| Compound | Symmetry | System | expt. | Theory | Remark | Result |
|---|---|---|---|---|---|---|
| HfMg4SiO8 | P3m1 | - | - | rMS-RPBEl | - | hole effective mass (harmonic mean over directions) 3.042 m0 |
| Ti3WTaC5 | R3m | using the ZrWTi3C5 cell parameters | - | mBEEF | - | computed band-gap energy 0.00 eV |
| paraelectric Al2BaO4 | - | +2.4% equibiaxial strain in (0001) | - | HSE06 | - | effective mass of electrons 0.44 m0 |
| Bi2NdO4Cl | P4/mmm | - | - | MACE-MPA-0 (machine-learned potential) | - | formation energy per atom -2.15 eV/atom |
| OsTa3 | Pm-3n | - | - | LDA (VWN) | - | electronic DOS in a window of about ±0.2 eV centered on the Fermi energy 0.597 states/eV per atom |
| CuAu7 | I4/mmm | - | - | EAM (force field) | - | volume 16.4 Å^3/atom |
| Mn2W | Fd-3m | - | - | r2SCAN | - | volume 12.2 Å^3/atom |
| Ir3Pd3Cr2 | Fmmm | - | - | PET-OMat-S (machine-learned potential) | - | formation energy per atom -0.03 eV/atom |
| ordered Hg0.5Zn0.5S0.5Se0.5 | P63mc | - | - | MACE-MPA-0 (machine-learned potential) | - | formation energy per atom -0.45 eV/atom |
| LuSiO | R-3m | - | - | optB88-vdW | - | volume 16.5 Å^3/atom |
| NiZrAs | Cmcm | -1.6% equibiaxial strain in (001) | - | TASK | - | electronic DOS in a window of about ±0.2 eV centered on the Fermi energy 0.558 states/eV per atom |
| ordered HfSnS0.5Se3.5 | P3m1 | - | - | r2SCAN+rVV10 | - | effective mass of electrons 0.43 m0 |
| melilite-type MnSr2Ge2OS6 | - | spin polarisation off | MnSr2Ge2OS6 (tetragonal, P-421m): band gap = 3.51 eV | HSE06 | - | computed band-gap energy 0.00 eV |
| Nb2CrB6 | P6/mmm | on the lattice of V2CrB6 | - | PBEsol | - | mean nearest-neighbour (NN) spacing 1.875 angstrom; average of the 12 shortest interatomic distances from the Nb site 2.288 angstrom |
| MgPb4S3Se2 | I4mm | shear strain of +1.5% between the [100] and [001] directions | - | HSE06 | doubtful: the cells may differ in a second way, such as a distortion that only some of them made, so their differences needn't come from the stated change | computed band-gap energy 1.15 eV |
| Cr3WP6Sb2 | Cm | - | - | WC | doubtful: the average over energy may be far from the value at the Fermi level itself, and can even change the other way | electronic DOS in a window of about ±0.4 eV centered on the Fermi energy 0.373 states/eV per atom |